crystal; symmetry; system; theory; remark; net spin moment of the cell [μB]; largest spin moment on one atom [μB]
rhombohedral Li4NaNBr2; R-3m; neutral Na vacancy, 32-atom cell; DFT (PBEsol); doubtful: the moment doesn't fit the electron count, so bands are partly filled on this k-mesh; 0.556; 0.120